Simulation summary

## W3MoO12 in P-1, (001) surface
r2SCAN+U+rVV10 results
E_surf: 0.49 J m-2

## (011) CCa3O5 surface in Pnma
r2SCAN results
E_surf: 0.79 J m-2

## (112) CuF32Pa4Tl11 surface in Cm
r2SCAN results
remark: may be polar
E_surf: 0.17 J m-2

## (001) AlN4ScSr3 surface in Pnna
r2SCAN+rVV10 results
E_surf: 0.99 J m-2

## (102) Al3Be2Li3S10Zn2 surface in P21
r2SCAN results
E_surf: 0.39 J m-2

## (001) In6N4Ni13Pd4Pt surface in Pmm2, no spin
r2SCAN results
E_surf: 1.29 J m-2

## (0001) Cd3Se6Si2 surface in P-31c
r2SCAN+rVV10 results
E_surf: 0.44 J m-2

## beta-Ga2Se3 in Cc, (010) surface
r2SCAN results
E_surf: 0.38 J m-2

## Ag2AlBSe4 in I-4, (110) surface
r2SCAN results
E_surf: 0.52 J m-2

## Zn2AuInS4 in R-3m, (10-17) surface
r2SCAN results
E_surf: 0.55 J m-2

## (001) Ag2GeHgSe4 surface in I-4
r2SCAN+rVV10 results
remark: may be polar
E_surf: 0.44 J m-2

## (001) Br11VZr6 surface in P-1
r2SCAN+rVV10 results
E_surf: 0.19 J m-2

## (10-11) Fe6Ge2P surface in P-62m
r2SCAN results
E_surf: 1.30 J m-2

## (10-11) MoN2Ti surface in P63/mmc
r2SCAN results
E_surf: 1.15 J m-2

## (001) O3TaTi2 surface in P4/mmm
r2SCAN results
E_surf: 1.41 J m-2

## BaAu2O2 in I41/amd, (103) surface
r2SCAN+rVV10 results
remark: may be polar
E_surf: 0.93 J m-2